Simulation summary

Q: What does DD-r2SCAN give for a complex of a vacancy on the carbon sublattice and hydrogen in an interstitial position in 4H-SiC (P63mc) (ground-state structure at each charge state q) (remark: not checked against measurements)?
A: The transition level above valence band (+1/0) is 2.13 eV, the pressure coefficient of the transition level's height above the valence band (+1/0) is 1 meV/GPa and the pressure coefficient of the transition level's depth below the conduction band (+1/0) is 2 meV/GPa.

Q: What does rev-vdW-DF2 give for *SiHBr → *SiBr + *H on Mo3Si(110) (Si-terminated)?
A: The Si-H distance in the transition state (breaking bond) is 2.38 Å, the magnitude of the transition state's imaginary frequency (rigid slab) is 457 cm-1, the net Bader charge on the adsorbate in the transition state is -0.38 e and the zero-point correction to the forward barrier is -0.06 eV.

Q: What does LAK on r2SCAN geometries give for an O atom (neighbours Ga at 1.97 Å (which has 5 O), Ga at 2.01 Å (4 O), Zn at 2.03 Å (5 O), In at 2.14 Å (6 O); 2.66 Å from the defect) at an O vacancy (charge +1; the missing O was bonded to 1 In and 2 Ga; nearest metals Ga at 1.8 Å, Ga at 1.8 Å, In at 2.5 Å, Ga at 3.0 Å and Zn at 3.2 Å) in amorphous oxide with a metal composition of In:Ga:Zn = 1:3:2 (remark: a learned potential made the glass; this form is never the stable one in HSE06)?
A: The net s spin on the atom (in its PAW sphere) is 0.004 electrons and the net p spin on the atom (in its PAW sphere) is 0.049 electrons.

Q: What does PW6B95-D3(BJ)//ωB97X-D3(BJ) give for the formation of MoO(OH)Br2I from MoO2Br2 and HI via gas-phase addition (remark: not checked against measurements; part of the path wasn't followed, so the barrier may be higher)?
A: The activation enthalpy at 298 K (from separated reactants, singlet path) is 56.4 kJ/mol.